Calculated properties

amorphous ternary oxide containing gallium and zinc in a mole ratio of 2 to 1, O atom (bonded to 2 Ga and 1 Zn; 3.47 Å from the defect) at interstitial H (charge -1; as a hydroxyl; nearest metals Ga at 2.4 Å, Ga at 2.4 Å, Ga at 2.6 Å, Ga at 2.9 Å and Ga at 3.0 Å)
functional: r2SCAN meta-GGA
remark: such values missed their lab check; a learned potential made the glass; metals trap two of the electrons; includes a lasting rearrangement of the glass
¹⁷O NMR quadrupolar coupling parameter C_Q: 5.26 MHz
η (EFG): 0.41

CuAu-I ordered InGaAs2 (space group P-4m2), vacancy of In next to interstitial H, In and Ga in alternate (001) planes (the real alloy is mostly random), charge -1, Cs symmetry, local vibrational mode: the 3rd highest of 3, a bend or wag of H across its bond to As
functional: PBEsol at r2SCAN's lattice
vibrational wavenumber in the harmonic approximation using a cell with 64 sites and a single k point: 501 cm-1

MoCl2 adsorbed on Si-terminated Mo3Si(110) precovered with 17.7 Si per nm², 1.35 nm² cell
functional: RPBE//rev-vdW-DF2
remark: the same calculation in rev-vdW-DF2 missed its lab check on clean surfaces; the surface itself rearranges; an adsorbed state may be short-lived; the search may have missed a lower arrangement of the layer
formation energy referenced to solid Mo and gas-phase HCl and H2: -1.33 eV
weakening of adsorption relative to the clean surface (positive if weaker): -0.05 eV

adsorbate-free InAs(110), reaction Ti(NMe2)4 → Ti(NMe2)3* + NMe2* (dissociative adsorption), slab model with a 1.57 nm² lateral cell
functional: RPBE//r2SCAN+rVV10
remark: not checked against measurements
adsorption energy before reaction, E(adsorbed) − E(separated): 0.60 eV
reaction energy from separated reactants to product: 1.12 eV